Within EAM (force field), a (0001)-oriented rhombohedral Fe3Co2 surface (R-3m) (4.1 Å thick) is found to have a specific surface energy of 2.19 J/m^2.

Within DFT-PBE, a (010)-oriented orthorhombic HfMoP2 surface (Imm2) (3.4 Å thick) is found to have a specific surface energy of 1.89 J/m^2.

a (110)-oriented L10 iron palladium surface (7.7 Å thick) was studied in AM05 (remark: doubtful: it includes the strain energy of another functional's geometry), where its specific surface energy equals 2.21 J/m^2.

The (10-10) surface of BiPd (P63/mmc) (3.7 Å film) was studied in DFT-PBE (remark: doubtful: it includes the strain energy of another functional's geometry), where its specific surface energy equals 0.55 J/m^2.